Calculated properties

ZrMgF6 (space group Fm-3m); mBEEF; ΔH_f: -3.98 eV/atom
MgK2SiTe4 (space group I-4); HSE06; m_e*: 0.96 m₀
BeHg4SSe4 (space group R3m); PET-OMat-S (machine-learned potential); incompressibility: 46 GPa
CsRbO (space group F-43m); GGA-PBEsol; m_e*: 0.33 m₀
HgCd3Se2Te2 (space group Amm2), on the lattice of PbCd3Se2Te2; RS-DDH; calculated lowest direct band-gap energy E_dir: 0.727 eV
La6As2PSb3 (space group C2/m); optB88-vdW; V/N: 32.2 Å³ per atom
Au6Mg3CaLi2 (space group Cmmm); MACE-MPA-0 (machine-learned potential); incompressibility: 56 GPa
ordered Sn0.4Ge0.6 (space group Imm2); SevenNet-l3i5 (machine-learned potential); Hill-averaged shear modulus G_H: 15.61 GPa; Young's modulus (Voigt–Reuss–Hill average): 42.70 GPa; largest normal-mode wavenumber at the simulation cell's Brillouin-zone center: 218.2 1/cm; ν_VRH: 0.368; empirically predicted hardness H_V: 2.356 GPa; longitudinal wave speed c_L in a polycrystal: 3.728 km s⁻¹
PbHfSe3Te (space group P3m1), (0001)-plane biaxial strain: +2.4%, cell clamped out of plane; r2SCAN+D3(BJ); D(E) averaged from about 0.2 eV below to about 0.2 eV above E_F: 0.164 states/eV per atom; strain energy per atom: 11.07 meV atom⁻¹; average of the two in-plane principal stresses (tension taken as positive): 2.531 GPa
CdSrC2N4 (space group Cmcm); GGA-PBEsol; V/N: 15.8 Å³ per atom
Pd4Se (space group P-42_1c), ε_biax = -1% in the (001) plane; SCAN+rVV10; D(E) averaged from about 0.2 eV below to about 0.2 eV above E_F: 0.431 states/eV per atom; strain energy per atom: 1.299 meV atom⁻¹; average of the two in-plane principal stresses (tension taken as positive): -1.390 GPa
IrSc2 (space group I4/mmm); AM05; V/N: 19.5 Å³ per atom